Crystal  System  Method  Remark  Result
tantalum at the coincidence-lattice interface between the (001) faces of W and TiN  1 solute per 0.80 nm², 8:9 surface unit cell match, twist angle 45°, TiN strain -0.2% and -0.2%  RPBE  not checked against measurements; an idealized interface, with no sites tried inside the TiN  segregation energy at the most stable site, relative to a substitutional site in bulk W (negative = favorable segregation) -0.10 eV
the gas-phase protolysis Sn(CH3)(OH)3 + H2O → Sn(OH)4 + CH4  -  ωB97X-D3(BJ)  -  length of the first reactant's tin–carbon bond undergoing reaction 2.10 Å; BO_Mayer(Sn–C) of the reacting bond in reactant 1 1.10; Sn partial charge in the first reactant (Hirshfeld scheme) 0.74 e; H–O bond length (reacting bond, second reactant) 0.96 Å; Mayer bond index for the H-O bond that reacts in the second reactant 1.00